Calculated properties

6H-CaAlSi (P63/mmc) by DFT-r2SCAN => mass per unit volume 2.36 g/cc, E_hull (compound itself excluded from the hull) -2 meV per atom, cohesive energy (E_coh) 3.89 eV atom⁻¹, DOS(EF) 0.32 per eV per atom
Tm5Pt3 (No. 193) by DFT-r2SCAN => mass per unit volume 13.18 g/cc, E_hull (compound itself excluded from the hull) 32 meV per atom, DOS(EF) 0.80 per eV per atom
TiNbIr2 (No. 123) by DFT-r2SCAN => mass per unit volume 14.13 g/cc, E_hull (compound itself excluded from the hull) 95 meV per atom, cohesive energy (E_coh) 7.05 eV atom⁻¹, DOS(EF) 0.82 per eV per atom
Rb2CN2 (C2/m) by DFT-r2SCAN => mass per unit volume 3.39 g/cc, E_hull (compound itself excluded from the hull) -283 meV per atom, cohesive energy (E_coh) 4.30 eV atom⁻¹
NpPd2Si2 (No. 139) by DFT-r2SCAN => mass per unit volume 9.65 g/cc, E_hull (compound itself excluded from the hull) -67 meV per atom, cohesive energy (E_coh) 5.22 eV atom⁻¹, DOS(EF) 0.56 per eV per atom
Cs2CaH4 (I4/mmm) by DFT-r2SCAN => mass per unit volume 3.15 g/cc, E_hull (compound itself excluded from the hull) -5 meV per atom, cohesive energy (E_coh) 2.28 eV atom⁻¹
TiCu3Ag (No. 62), NSP calculation by r2SCAN+rVV10 => mass per unit volume 8.63 g/cc, cohesive energy (E_coh) 4.08 eV atom⁻¹, DOS(EF) 0.445 per eV per atom
Y2Zr3Ge4 (P21/c) by r2SCAN+rVV10 => mass per unit volume 6.59 g/cc, E_hull (compound itself excluded from the hull) -30 meV per atom, cohesive energy (E_coh) 5.77 eV atom⁻¹, DOS(EF) 0.60 per eV per atom
NaGdW2O8 (I-4) by r2SCAN+U+rVV10 => mass per unit volume 7.38 g/cc, E_hull (compound itself excluded from the hull) -33 meV per atom
Hf3AlC2 MAX phase (No. 194) by DFT-r2SCAN => mass per unit volume 10.64 g/cc, cohesive energy (E_coh) 7.22 eV atom⁻¹, DOS(EF) 0.22 per eV per atom; vs experimental value: density = 10.65 g/cm³ (theoretical density from lattice parameters)
Ag23Cu(PO4)8 (I-4) by r2SCANh => mass per unit volume 6.37 g/cc, E_hull (compound itself excluded from the hull) 20 meV per atom
Ba2Bi (No. 139) by DFT-r2SCAN => mass per unit volume 5.89 g/cc, E_hull (compound itself excluded from the hull) 23 meV per atom, cohesive energy (E_coh) 3.11 eV atom⁻¹, DOS(EF) 0.40 per eV per atom